Simulation summary

[r2SCAN meta-GGA] La₂Zn₂O₅ in Pnma, neutral oxygen vacancy, O-rich: E_f = 4.9 eV
[r2SCAN meta-GGA] Zr8BC7 in Fm-3m, no spin: formation enthalpy = -0.9 eV/atom
[r²SCAN+U] Ni₇O₈ in Fm-3m, element: Li: average binding energy of interstitial Li = 3.20 eV, average Li intercalation voltage = 3.20 V, volume expansion upon Li insertion = 0.7 %, energy above competing phases after full Li insertion = 10 meV atom⁻¹
[r2SCAN meta-GGA] TaW7 in P4/mmm: total magnetic moment per atom = 0.0 μB per atom
[r2SCAN meta-GGA] (31-1)-oriented PaFeAl surface in C2/m, no spin: E_surf = 1.5 J/m^2
[r2SCAN meta-GGA] Mo₁₂CrSi₂₃ in P1: bulk elastic modulus = 216 GPa
[DFT (PBEsol)] Heusler Mn₂VAl in Fm-3m: average volume per atom = 12 A^3/atom
[r2SCAN meta-GGA] (01-12)-oriented GaSnO₂ surface in R-3m (remark: on (01−12), with the saddle 0.15 eV below the gas): ΔE‡_diss from NH₃(g) (r²SCAN) = 0.00 eV
[r²SCAN+U] Ti2WO6 in P-31m: average volume per atom = 11 A^3/atom
[r2SCAN meta-GGA] InAl₂N₃ in P6₃mc: calculated bandgap = 1.7 eV
[r2SCAN meta-GGA] Mg₅Tc₂ in P6₃/mmc: bulk elastic modulus = 64 GPa
[r2SCAN meta-GGA] Y₂Pt₃In₅ in Cmc2₁: formation enthalpy = -0.9 eV/atom
[a learned potential, on slabs that it relaxed and DFT didn't] GeO2 in Ibam, face: (1 1 0): mean surface energy γ of the equilibrium morphology (slabs relaxed by ML force field, not by DFT) = 1.447 J/m^2, area fraction of the dominant facet family in the Wulff shape (MLIP-relaxed slabs, no DFT relaxation) = 34 %, flatness of the equilibrium crystal shape from slabs relaxed with a machine-learning potential rather than DFT = 1.25, elongation of the Wulff polyhedron based on surface slabs relaxed by a machine-learned force field instead of DFT = 1.04, Wulff shape sphericity (MLIP-relaxed slabs, no DFT relaxation) = 0.94, A({110})/A_total in the Wulff construction (slabs relaxed by MLIP only, not DFT) = 2 %
[HSE06 hybrid DFT] BaSnF6 in R-3: calculated bandgap = 7.8 eV
[r2SCAN meta-GGA] (113)-oriented Ta₂ZnGa₅ surface in P-4m2: work function Φ = 4.2 eV
[HSE06 hybrid DFT] Na₂In₂SiS₆ in Cc: calculated bandgap = 3.5 eV; vs experimental value: band gap 3.27 eV (monoclinic)
[r2SCAN meta-GGA] Sc4ZrN5 in C2/m: bulk elastic modulus = 223 GPa
[r2SCAN meta-GGA] V2O(AsO4) in C2/m: calculated bandgap = 0.0 eV
[r2SCAN meta-GGA] monazite-type yttrium phosphate: self-trapped electron level depth = 1.73 eV, self-trapping energy E_ST for electrons = 0.70 eV
[r²SCAN+U] Li2Zn2Mo3O12 in Pnma, neutral Zn vacancy, Zn-rich: E_f = 6.9 eV
[r²SCAN+rVV10] BiTa₃O₉ in P2₁/m: formation enthalpy = -2.8 eV/atom
[r2SCAN meta-GGA] europium orthosilicate in P2₁/c: elongation ratio of the Wulff shape = 1.023, flatness of the equilibrium crystal habit = 1.01, dominant facet family's share of the equilibrium crystal shape (ECS) area = 28 %, surface energy weighted by Wulff facet area fractions = 0.81 J/m^2, 5 nm particle formation energy = -3.140 eV/atom, equilibrium morphology sphericity = 0.93
[r2SCAN meta-GGA] BiNb₃O₉ in P2₁/m: total magnetic moment per atom = 0.0 μB per atom
[HSE06 hybrid DFT] BaCu3S3 in Pm-3n: volumetric mass density = 5.13 g/cc, formation energy with respect to competing phases = 31 meV atom⁻¹